Task: estimate the DFT-PBEsol result for a (110) slab of fct CoPt (9.4 Å film).
Answer: electron work function 5.22 eV

Task: estimate the DFT-PBE result for an isolated sheet of AsIIr (P3m1, #156) (1 layer).
Answer: DOS within ~0.2 eV of EF 0.855 states/eV per atom

Q: What does DFT-PBE give for a (100) slab of ordered Mg0.2Hg0.8Te (I-4m2, #119) (6.9 Å film)?
A: The VBM depth below vacuum is 4.90 eV.

Task: estimate the DFT-PBEsol result for a neutral interstitial O atom in intermetallic LaGa2 (Cmmm, #65) (under -2.4% of biaxial strain in the (11-20) plane, 24-atom cell, Ga-rich).
Answer: formation energy E_f -3.78 eV

Q: What does PBE0 give for a N atom occupying an O lattice site (site 6 of 10) in tantalum vanadium oxide Ta3VO10 (Pm, #6) (10% N)?
A: The calculated occupied-unoccupied gap is 0.000 eV, the cell spin magnetic moment is 1 μB and the largest atomic spin magnetic moment is 0.663 μB.

Task: estimate the DFT-PBE result for the zirconium tungsten silicide ZrWSi (P-62m, #189).
Answer: DOS within ~0.4 eV of EF 0.821 states/eV per atom

Q: What does DFT (LDA) give for Co3NiSi2 (P21/m)?
A: The volume is 10.1 Å^3/atom.

Task: estimate the rVV10 result for a sheet of GeBi2Te4 (R3m) (1 layer) (remark: doubtful).
Answer: VBM depth below vacuum 4.77 eV

Q: What does DFT-PBEsol give for a (11-20) slab of Hg3SeTe2 (P3m1, #156) (4.5 Å film)?
A: The γ_surf is 0.13 J/m^2.

Q: What does DFT (r2SCAN) give for a neutral interstitial O atom in molybdenum mononitride (MoN) (P31c, #159) (48-atom cell, N-rich)?
A: The formation energy E_f is 3.33 eV.

Q: What does DFT-PBE give for a (010) slab of marcasite-type copper diselenide (12.2 Å film)?
A: The DOS within ~0.2 eV of EF is 0.533 states/eV per atom.

Q: What does rVV10 give for an isolated sheet of chromium(III) oxychloride (CrOCl) (Pmmn, #59) (3 layers)?
A: The magnetization M is 1.00 μB/atom.

Task: estimate the DFT (r2SCAN) result for intermetallic TaMo5 (Cmmm, #65).
Answer: cell parameter a 4.498 Å, b lattice parameter 13.46 Å and cell length c 3.176 Å

Task: estimate the DFT-PBE result for β1-AlCu3.
Answer: cell parameter a 5.854 Å, density 7.205 g/cm³, mean nearest-neighbour distance 2.535 Å and minimum nearest-neighbour distance 2.535 Å
In experiments on it, a = 5.84 Å (DO_3).

Task: estimate the DFT-PBE result for CoNiGe2Si2 (R-3m) (remark: doubtful: it includes the strain energy of another functional's geometry).
Answer: E_f -0.27 eV per atom

Q: What does LAK give for Al3P2As (P1)?
A: The calculated largest gap near EF is 2.156 eV and the calculated occupied-unoccupied gap is 2.156 eV.